[DFT (PBEsol)] diffusive transport of O in a bulk bcc W matrix (remark: the same calculation in r2SCAN missed its lab check): substitutional O energy relative to the most stable O site there = 0.25 eV, energy of the O interstitial relative to the lowest-energy O configuration there = 0.00 eV
[RPBE] O diffusion along the Σ9 (221)[1-10] symmetric tilt grain boundary in fcc Au (remark: the same calculation in r2SCAN missed its lab check): substitutional O energy relative to the most stable O site there = 0.24 eV, energy of the O interstitial relative to the lowest-energy O configuration there = 0.00 eV
[DFT (PBEsol)] O diffusion along the coincidence interface of Ru(0001) with β-Si3N4(0001), 25:3 surface unit cells, twist angle 30°, in-plane strain in Si3N4 of 2.6% and 2.6% (remark: the same calculation in r2SCAN missed its lab check; an idealized interface): substitutional O energy relative to the most stable O site there = 0.21 eV, energy of the O interstitial relative to the lowest-energy O configuration there = 0.00 eV
[DFT (PBEsol)] O diffusion along the coincidence interface of Mo(110) with TiN(001), 12:10 surface unit cells, twist angle 26.2°, in-plane strain in TiN of -1.9% and -4.1% (remark: the same calculation in r2SCAN missed its lab check; an idealized interface): substitutional O energy relative to the most stable O site there = 1.24 eV, energy of the O interstitial relative to the lowest-energy O configuration there = 0.00 eV